Calculated properties

* BiIn3 [I4/mmm]: r2SCAN+rVV10 indium 5s density of states at the Fermi energy per eV per indium atom 0.13, indium 5p density of states at the Fermi energy per eV per indium atom 0.27, bismuth 6s density of states at the Fermi energy per eV per bismuth atom 0.049, bismuth 6p density of states at the Fermi energy per eV per bismuth atom 0.42
* PtAg2Br4 [Cmce]: r2SCAN+rVV10 formation energy -0.35 eV atom⁻¹
* AgGa8 [I4/mmm]: DFT-r2SCAN ρλ figure of merit along the worst transport axis 8.73 ×10⁻¹⁶ Ω m²
* SnULi2Se4 [P2/m]: DFT-r2SCAN V/N 24.4 A^3/atom
* RhY5Se4 [I4/mmm]: DFT-r2SCAN V/N 23.9 A^3/atom
* FeCeH5 [Immm]: DFT-r2SCAN CIELAB lightness L* 58, CIE a* 4, b* (CIELAB color) 3, chroma in the CIE L*a*b* colour space 5
* C12H12O3 [P-1]: r2SCAN+rVV10 effective mass of electrons at an angle of 13° to [111] 1.9 m0, effective mass of electrons at an angle of 14° to [01−1] 4.8 m0, electron mass 17° off the a-axis 12 m0
* CuNi4La2Sb3 [P-4m2]: DFT-r2SCAN mean Bader charge on lanthanum atoms 1.54 e, mean Bader charge on nickel atoms -0.40 e, mean Bader charge on copper atoms -0.17 e, mean Bader charge on antimony atoms -0.44 e
* Ti4ScN5 [Immm]: DFT-r2SCAN stiffness matrix element C44 175 GPa, stiffness matrix element C55 219 GPa, stiffness matrix element C66 179 GPa
* InSr3As3 [Pnma]: r2SCAN+rVV10 splitting of the top two valence bands 0.00 eV
* ZnMgCaSr [F-43m]: DFT-r2SCAN free-carrier plasma frequency 4.82 eV, rms electron group velocity at E_F 5.80 ×10⁵ m/s, interconnect figure of merit ρλ 13.1 ×10⁻¹⁶ Ω m²
* Pd2B [Pnnm]: DFT-r2SCAN CIELAB lightness L* 70, CIE a* -2, b* (CIELAB color) -3, chroma in the CIE L*a*b* colour space 4
* InHg2CsCl4 [P1]: DFT-r2SCAN r2SCAN-calculated gap in the absence of spin-orbit effects 2.51 eV
* Au9Ca3Si2 [Pnnm]: DFT-r2SCAN V/N 19.9 A^3/atom
* Sr2VMoO6 [Pmmm]: r2SCAN+U hull distance 25 meV per atom, volumetric mass density 5.67 g cm⁻³
* Mn5ON4 [Immm]: DFT-r2SCAN maximum integrated spin magnetization within an atomic sphere 3.68 μB